Simulation summary

Compound; Space group; Case; Functional; Remark; Result
4H-silicon carbide; -; vacant Si site (VSi), energetically preferred configuration in each charge state; DFT-r2SCAN; "the spin is unsure; not checked against measurements"; "acceptor level (0/−) above Ev 0.90 eV; pressure derivative of the (0/-1) level position above the valence-band maximum -6 meV/GPa; pressure coefficient of EC − ε(0/-1) 8 meV/GPa"
monoclinic zirconium dioxide; -; Zr-site Ag (AgZr), energetically preferred configuration in each charge state; DFT-r2SCAN; not checked against measurements; "triple acceptor level (2−/3−) above Ev 2.22 eV; pressure derivative of the (-2/-3) level position above the valence-band maximum 36 meV/GPa; pressure coefficient of EC − ε(-2/-3) -35 meV/GPa"
zinc-blende InP; F-43m; Hf on In's site; r2SCAN+rVV10 with HSE06 band edges + a hydrogenic model with r2SCAN's band mass; "spin-orbit coupling matters here, and is left out; less sure for a partly filled d or f shell; this method missed its lab check"; "donor level (+/0) above Ev 1.41 eV; donor level (+/0) below Ec 0.01 eV"
YAl3N4; Cm; Al-site W (WAl), chemically ordered alloy, 2a site, 4 N neighbors, mean bond length 1.96 Å; r2SCAN with HSE06 band edges; "spin-orbit coupling matters here, and is left out; less sure for a partly filled d or f shell; an unsure finite-size correction; the host's gap may be too narrow"; "triple donor level (3+/2+) above Ev 1.82 eV; triple donor level (3+/2+) below Ec 1.89 eV"
Ge replacing one P atom in isolated phosphorene; -; -; dielectric-dependent range-separated hybrid r2SCAN; such values missed their lab check; "acceptor level (0/−) above Ev 1.09 eV; acceptor level (0/−) below Ec 1.06 eV; position of the 0/-1 defect transition level relative to E_vac -4.67 eV"
one Se adatom on unsupported puckered single-layer GeSe; -; -; rev-vdW-DF2; "an unsure charge correction; such values missed their lab check"; "transition level (0/2−) above Ev 0.88 eV; transition level (0/2−) below Ec 0.31 eV; position of the 0/-2 defect transition level relative to E_vac -3.83 eV"
amorphous indium gallium oxide (3:1 In:Ga) with one O replaced by N; -; at the oxygen site with four indium nearest neighbours at 2.13, 2.21, 2.31 and 2.64 Å prior to defect formation; DFT-r2SCAN; "a learned potential made the glass; not checked against measurements, and a related check on crystals missed; one site in one model"; transition level (+/−) above Ev 1.02 eV
α-aluminum oxide; R-3c; Fe in an interstitial position (Fe_i); DFT-HSE06; "a lower state may be missing; less sure for a partly filled d or f shell; a charge may not be stable; the carriers may be the host's own; the host's gap may be too narrow; this method missed its lab check"; "transition level (4+/3+) above Ev 0.16 eV; transition level (4+/3+) below Ec 7.95 eV"
zinc blende Si0.5Ge0.5; F-43m; Si interstitial (Si_i), ordered alloy, ground-state structure in each charge state; DFT-r2SCAN; not checked against measurements; "transition level (2+/0) above Ev 0.22 eV; pressure derivative of the (+2/0) level position above the valence-band maximum -4 meV/GPa; pressure coefficient of EC − ε(+2/0) -14 meV/GPa"
amorphous gallium zinc oxide (1:1 Ga:Zn) with one O replaced by N; -; 3-fold O site, pre-defect distances 1.80/1.83 Å to Ga and 1.95 Å to Zn; DFT-r2SCAN; "a learned potential made the glass; not checked against measurements, and a related check on crystals missed; one site in one model"; transition level (+/−) above Ev 0.93 eV
monoclinic hafnia; P21/c; Hf-site Ni (NiHf), energetically preferred configuration in each charge state; DFT-HSE06; "the spin is unsure; not checked against measurements"; "double acceptor level (−/2−) above Ev 1.43 eV; pressure derivative of the (-1/-2) level position above the valence-band maximum 24 meV/GPa; pressure coefficient of EC − ε(-1/-2) -24 meV/GPa"
alpha-silicon nitride; -; Al in an interstitial position (Al_i); G0W0@r2SCAN + r2SCAN relaxation energies; "a lower state may be missing; the guest may have taken a host atom's site; the host's gap may be too narrow; not converged with the cell's size; not checked against measurements"; "double donor level (2+/+) above Ev 2.32 eV; donor level (+/0) above Ev 3.73 eV; acceptor level (0/−) above Ev 4.28 eV; double acceptor level (−/2−) above Ev 5.32 eV"
Si2ON2; Cmc21; Cr on Si's site; r2SCAN with HSE06 band edges; "less sure for a partly filled d or f shell; a charge may not be stable; the carriers may be the host's own; the host's gap may be too narrow; this method missed its lab check"; "double donor level (2+/+) above Ev 0.07 eV; double donor level (2+/+) below Ec 6.55 eV"
added Cu atom in a-SiCN:H (H content 21 at.%); -; lowest-energy site per supercell, averaged over supercells; PBEsol on r2SCAN geometries; "not checked against measurements; the glass is a bond-switching model; the guest binds to a flaw of the glass in some cells; an electronic state is unsure; inside a band"; double donor level (2+/+) above Ev -0.64 eV
adatom of W on free-standing monolayer WS2 (2H) under 2% biaxial compression; -; -; r2SCAN+rVV10 + SOC; "the same atoms are lower as another defect; such values missed their lab check"; "donor level (+/0) above Ev 0.36 eV; donor level (+/0) below Ec 1.40 eV; position of the +1/0 defect transition level relative to E_vac -5.29 eV; acceptor level (0/−) above Ev 1.91 eV; acceptor level (0/−) below Ec -0.15 eV; position of the 0/-1 defect transition level relative to E_vac -3.74 eV"
ordered Hf0.5Zr0.5O2; Cmmm; Hf-site In (InHf); DFT-HSE06; "a lower state may be missing; a charge may not be stable; the host's gap may be too narrow; not checked against measurements"; "acceptor level (0/−) above Ev 0.41 eV; acceptor level (0/−) below Ec 4.90 eV"
silicon; -; complex formed by substitutional S and H in an interstitial position (S_Si–H_i), overall spin moment 0 μB when the defect charge is +1, 1 μB when it is 0; DFT-r2SCAN; "depends on the cell's size; this method missed its lab check"; "donor level (+/0) above Ev 0.75 eV; donor level (+/0) below Ec 0.02 eV"
double selenium vacancy on neighbouring sites of one atomic plane in unsupported monolayer InSe; -; -; r2SCAN+rVV10; such values missed their lab check; "acceptor level (0/−) above Ev 1.51 eV; acceptor level (0/−) below Ec 0.56 eV; position of the 0/-1 defect transition level relative to E_vac -4.76 eV; double acceptor level (−/2−) above Ev 2.37 eV; double acceptor level (−/2−) below Ec -0.30 eV; position of the -1/-2 defect transition level relative to E_vac -3.90 eV"
gallium(III) nitride; -; complex formed by Ga-site B and N-site F (BGa–FN), energetically preferred configuration in each charge state; DFT-HSE06; "its two charges lie on unlike sites or axes; not checked against measurements"; "transition level (2+/0) above Ev 2.73 eV; pressure derivative of the (+2/0) level position above the valence-band maximum -10 meV/GPa; pressure coefficient of EC − ε(+2/0) 48 meV/GPa"
V_Hf defect in a suspended 1T-HfS2 monolayer; -; -; r2SCAN+rVV10; such values missed their lab check; "transition level (0/2−) above Ev 1.22 eV; transition level (0/2−) below Ec 0.41 eV; position of the 0/-2 defect transition level relative to E_vac -5.49 eV"
zinc orthostannate; P4122; Zn-site Sb (SbZn), Wyckoff 4c, CN = 4 (O), d_avg = 1.99 Å; G0W0@r2SCAN + r2SCAN relaxation energies; "an unsure finite-size correction; a charge may not be stable; the host's gap may be too narrow; not converged with the cell's size; not checked against measurements"; triple donor level (3+/2+) above Ev 2.03 eV
bixbyite indium(III) oxide; Ia-3; In-site Zn (ZnIn), Wyckoff 24d, CN = 6 (O), d_avg = 2.19 Å; r2SCAN with HSE06 band edges; "the host's gap may be too narrow; the carriers probably lie mostly on the host's atoms; this method missed its lab check"; "double donor level (2+/+) above Ev 0.58 eV; double donor level (2+/+) below Ec 2.02 eV; donor level (+/0) above Ev 0.88 eV; donor level (+/0) below Ec 1.73 eV; acceptor level (0/−) above Ev 1.28 eV; acceptor level (0/−) below Ec 1.32 eV"
additional copper atom in an amorphous SiBCN matrix containing 8% hydrogen; -; lowest-energy site per supercell, averaged over supercells; DD-PBE0 on r2SCAN geometries; "not checked against measurements; the glass is a bond-switching model; the guest binds to a flaw of the glass in some cells; an electronic state is unsure"; double donor level (2+/+) above Ev 1.23 eV
Te substituting for S in free-standing monolayer 1T-SnS2; -; -; DFT-HSE06; "one charge is never the lowest in HSE06 (negative U); such values missed their lab check"; "double donor level (2+/+) above Ev 0.49 eV; double donor level (2+/+) below Ec 2.03 eV; position of the +2/+1 defect transition level relative to E_vac -6.95 eV"
Mo-substitutional Ru in freestanding ML 2H-MoS2; -; -; dielectric-dependent range-separated hybrid r2SCAN; such values missed their lab check; "double donor level (2+/+) above Ev 0.34 eV; double donor level (2+/+) below Ec 2.41 eV; position of the +2/+1 defect transition level relative to E_vac -6.32 eV; donor level (+/0) above Ev 1.25 eV; donor level (+/0) below Ec 1.50 eV; position of the +1/0 defect transition level relative to E_vac -5.41 eV"
indium gallium zinc oxide; R3m; Ga-site Ir (IrGa); r2SCAN with HSE06 band edges; "spin-orbit coupling matters here, and is left out; less sure for a partly filled d or f shell; a charge may not be stable; an unsure finite-size correction; the carriers may be the host's own; the host's gap may be too narrow"; "triple donor level (3+/2+) above Ev 0.26 eV; triple donor level (3+/2+) below Ec 2.77 eV"
an adatom of Sc on free-standing monolayer 2H-WSe2; -; -; DFT-HSE06; such values missed their lab check; "double donor level (2+/+) above Ev 0.23 eV; double donor level (2+/+) below Ec 1.85 eV; position of the +2/+1 defect transition level relative to E_vac -5.25 eV"
diamond-cubic Ge; Fd-3m; vacancy of Ge, in its lowest form at each charge; DD-r2SCAN; the spin is unsure; "acceptor level (0/−) above Ev 0.11 eV; pressure derivative of the (0/-1) level position above the valence-band maximum 26 meV/GPa; pressure coefficient of EC − ε(0/-1) 22 meV/GPa"
alpha-SnO; P4/nmm; In on Sn's site; r2SCAN+rVV10 with HSE06 band edges + a hydrogenic model with r2SCAN's band mass; "an unsure finite-size correction; this method missed its lab check"; "acceptor level (0/−) above Ev 0.11 eV; acceptor level (0/−) below Ec 0.16 eV"
rutile (titania); -; Na in an interstitial position (Na_i); r2SCAN with HSE06 band edges + a polaron self-interaction correction; "a lower state may be missing; the host's gap is unsure"; "donor level (+/0) above Ev 3.25 eV; donor level (+/0) below Ec 0.13 eV"
cuprite (copper(I) oxide); -; Cu-site W (WCu); DFT-HSE06; "spin-orbit coupling matters here, and is left out; less sure for a partly filled d or f shell"; "donor level (+/0) above Ev 1.02 eV; donor level (+/0) below Ec 1.01 eV; acceptor level (0/−) above Ev 1.37 eV; acceptor level (0/−) below Ec 0.67 eV"
B-tantala; -; Ta-site Na (NaTa); DFT-HSE06; the host's gap is unsure; "transition level (2+/0) above Ev 1.23 eV; transition level (2+/0) below Ec 3.53 eV; acceptor level (0/−) above Ev 1.80 eV; acceptor level (0/−) below Ec 2.96 eV"